Computed values

| Crystal | Case | Functional | Remark | Result |
|---|---|---|---|---|
| bare Ag(111) surface | ordered monolayer of C6H6O (R-OH → RO* + ½ H2, R = phenyl) | r2SCAN+rVV10 on rev-vdW-DF2 geometries | not checked against measurements; a small difference, which magnifies errors | reaction energy per additional molecule as coverage goes from 3.47 to 3.97 nm⁻² (negative if favourable) -0.5 eV; reaction energy per additional molecule as coverage goes from 3.97 to 4.63 nm⁻² (negative if favourable) -0.4 eV |
| bare Rh(111) | ordered monolayer of the sulfonic acid C18H38O3S (R-SO3H → RSO3* + ½ H2, R = octadecyl) | rev-vdW-DF2 | not checked against measurements; a small difference, which magnifies errors | reaction energy per additional molecule as coverage goes from 3.22 to 4.02 nm⁻² (negative if favourable) -3.0 eV; reaction energy per additional molecule as coverage goes from 4.02 to 4.60 nm⁻² (negative if favourable) -2.6 eV |
| unmodified AlN (10-10) surface | ordered monolayer of the amine C8H19N (R-NH2 → RNH2*, R = octyl) | BEEF-vdW on rev-vdW-DF2 geometries | not checked against measurements; a small difference, which magnifies errors; at one density or more, protons moved, so the layer isn't quite the equation's product | reaction energy per additional molecule as coverage goes from 2.59 to 3.24 nm⁻² (negative if favourable) -2.7 eV; reaction energy per additional molecule as coverage goes from 3.24 to 4.32 nm⁻² (negative if favourable) -2.4 eV |
| pristine (010) surface of β-Ga2O3 | ordered monolayer of the carboxylic acid C11H5F17O2 (R-COOH → RCOO* + H*, R = 1H,1H,2H,2H-perfluorodecyl, H* on a surface anion) | BEEF-vdW on rev-vdW-DF2 geometries | not checked against measurements; the uncoated surface has a lower, rebuilt form; a small difference, which magnifies errors | reaction energy per additional molecule as coverage goes from 1.46 to 2.91 nm⁻² (negative if favourable) -2.6 eV |
| unmodified GaN (10-10) surface | ordered monolayer of the phosphonic acid C12H24F3O3P (R-PO(OH)2 → RPO3H* + H*, R = 12,12,12-trifluorododecyl, H* on a surface anion) | rev-vdW-DF2 | not checked against measurements; a small difference, which magnifies errors; at one density or more, protons moved, so the layer isn't quite the equation's product | reaction energy per additional molecule as coverage goes from 2.43 to 3.04 nm⁻² (negative if favourable) -6.4 eV; reaction energy per additional molecule as coverage goes from 3.04 to 4.06 nm⁻² (negative if favourable) -2.5 eV |
| clean rutile GeO2(110) | ordered monolayer of the phosphonic acid C12H27O3P (R-PO(OH)2 → RPO3H* + H*, R = dodecyl, H* on a surface anion) | rev-vdW-DF2 | not checked against measurements; sensitive to the slab's thickness; a small difference, which magnifies errors; at one density or more, not every molecule is bonded to the surface; at one density or more, a proton has passed between the heads, so the equation gives their average form | reaction energy per additional molecule as coverage goes from 3.74 to 4.20 nm⁻² (negative if favourable) -1.5 eV |
| bare tetragonal SrTiO3(001), SrO-ended | ordered monolayer of the phosphonic acid C6H7O3P (R-PO(OH)2 → RPO3H* + H*, R = phenyl, H* on a surface anion) | rev-vdW-DF2 | not checked against measurements; a small difference, which magnifies errors; at one density or more, protons moved, so the layer isn't quite the equation's product | reaction energy per additional molecule as coverage goes from 3.30 to 4.95 nm⁻² (negative if favourable) -2.5 eV |
| clean rutile SnO2(110) | ordered monolayer of the carboxylic acid C19H38O2 (R-COOH → RCOO* + H*, R = octadecyl, H* on a surface anion) | optB88-vdW on rev-vdW-DF2 geometries | not checked against measurements; sensitive to the slab's thickness; a small difference, which magnifies errors; at one density or more, not every molecule is bonded to the surface; at one density or more, protons moved, so the layer isn't quite the equation's product | reaction energy per additional molecule as coverage goes from 3.11 to 4.66 nm⁻² (negative if favourable) -3.1 eV |
| clean monoclinic ZrO2(-111) | ordered monolayer of the amine C6H7N (R-NH2 → RNH2*, R = phenyl) | BEEF-vdW on rev-vdW-DF2 geometries | not checked against measurements; a small difference, which magnifies errors | reaction energy per additional molecule as coverage goes from 2.25 to 4.51 nm⁻² (negative if favourable) -0.4 eV |
| bare Pt(111) | ordered monolayer of the sulfonic acid C6H6O3S (R-SO3H → RSO3* + ½ H2, R = phenyl) | BEEF-vdW on rev-vdW-DF2 geometries | not checked against measurements; a small difference, which magnifies errors; at one density or more, includes a rearrangement of the surface | reaction energy per additional molecule as coverage goes from 3.75 to 4.28 nm⁻² (negative if favourable) 0.1 eV; reaction energy per additional molecule as coverage goes from 4.28 to 5.00 nm⁻² (negative if favourable) 0.3 eV |
| bare Ta(110) surface | ordered monolayer of the phosphonic acid C6H7O3P (R-PO(OH)2 → RPO3H* + ½ H2, R = phenyl) | optB88-vdW on rev-vdW-DF2 geometries | not checked against measurements; a small difference, which magnifies errors; at one density or more, a ring has leant over, and binds through its carbons; at one density or more, a proton has passed between the heads, so the equation gives their average form | reaction energy per additional molecule as coverage goes from 3.72 to 4.35 nm⁻² (negative if favourable) -1.0 eV |